DFT results

According to r2SCAN on HSE06 geometries, the complex formed by a B monovacancy and a C-for-B substitution (VB–CB) in h-BN (at the measured lattice, charge 0, spin 1, about Cs symmetry, nucleus: N with 2 B at 1.39 to 1.41 Å, 2.73 Å from the atom with the most spin) (remark: not fully relaxed; in a test radical the isotropic part was over 25% off the all-electron value) has an a_iso(¹⁴N) of 58.5 MHz and a ¹⁴N anisotropic hyperfine constant b (A∥ = a + 2b) of 18.2 MHz.
At the hybrid DFT (HSE06) level, a Ni-for-Si substitution (NiSi) in N2 O1 Si2 [Cmc2₁, No. 36] (charge 0, spin 2, about C1 symmetry, nucleus: N with 2 Si at 1.70 Å and 1 Ni at 1.84 Å, 1.84 Å from the atom with the most spin) shows an a_iso(¹⁴N) of 10.8 MHz, a ¹⁴N anisotropic hyperfine constant b (A∥ = a + 2b) of -2.07 MHz, a ¹⁴N nuclear quadrupole coupling constant of -0.87 MHz, a η of 0.26, a local spin population from Voronoi analysis of 0.313 electrons and an atomic s spin population ρ_s (PAW sphere) of 0.018 electrons.
At the r2SCAN on HSE06 geometries level, the complex formed by a Fe-for-Ga substitution and a Ca-for-Ga substitution (FeGa–CaGa) in α-GaN (charge -1, spin 5/2, about Cs symmetry, nucleus: N with 1 Fe at 1.89 Å, 2 Ga at 1.89 to 1.90 Å and 1 Ca at 2.23 Å, 1.89 Å from the atom with the most spin) (remark: in a test radical the isotropic part was over 25% off the all-electron value) shows an a_iso(¹⁴N) of 7.74 MHz and a ¹⁴N anisotropic hyperfine constant b (A∥ = a + 2b) of -0.95 MHz.
At the hybrid DFT (HSE06) level, an Os-for-Al substitution (OsAl) in wurtzite AlN [P6₃mc, No. 186] (charge -1, spin 1, about C3v symmetry, nucleus: N with 4 Al at 1.86 to 1.90 Å, 4.79 Å from the atom with the most spin, mean of 6 alike) shows an a_iso(¹⁴N) of 1.39 MHz, a ¹⁴N anisotropic hyperfine constant b (A∥ = a + 2b) of 0.20 MHz, a ¹⁴N nuclear quadrupole coupling constant of -0.42 MHz, a η of 0.04, a local spin population from Voronoi analysis of 0.006 electrons and an atomic s spin population ρ_s (PAW sphere) of 0.001 electrons.
At the r2SCAN on HSE06 geometries level, the complex formed by a Mg-for-Si substitution and a B-for-Si substitution (MgSi–BSi) in β-Si₃N₄ (charge -2, spin 1/2, about Cs symmetry, nucleus: N with 1 B at 1.60 Å and 2 Si at 1.72 to 1.73 Å, 2.52 Å from the atom with the most spin, mean of 2 alike) (remark: in a test radical the isotropic part was over 25% off the all-electron value) shows an a_iso(¹⁴N) of 7.87 MHz and a ¹⁴N anisotropic hyperfine constant b (A∥ = a + 2b) of 2.37 MHz.
According to PBEsol on HSE06 geometries, Hf on Al's site next to N on O's site in alpha-Al2O3 [R-3c] (charge -1, spin 1/2, about C1 symmetry, nucleus: N with 3 Al at 1.82 to 1.92 Å and 1 Hf at 2.05 Å, part of the defect, 2.05 Å from the atom with the most spin) has an a_iso(¹⁴N) of 1.15 MHz, a ¹⁴N anisotropic hyperfine constant b (A∥ = a + 2b) of 0.24 MHz, a ¹⁴N nuclear quadrupole coupling constant of -1.27 MHz and a local spin population from Voronoi analysis of 0.001 electrons.
According to DD-PBE0 on HSE06 geometries, the complex formed by a N-for-O substitution and a N-for-O substitution (NO–NO) in rocksalt MgO (charge +1, spin 1/2, about D2h symmetry, nucleus: N with 1 N at 1.47 Å and 4 Mg at 1.97 to 2.25 Å, part of the defect and with the most spin, mean of 2 alike) (remark: this charge is never the stable one) has an a_iso(¹⁴N) of 15.4 MHz, a ¹⁴N anisotropic hyperfine constant b (A∥ = a + 2b) of 22.7 MHz, a ¹⁴N nuclear quadrupole coupling constant of -5.71 MHz and a local spin population from Voronoi analysis of 0.431 electrons.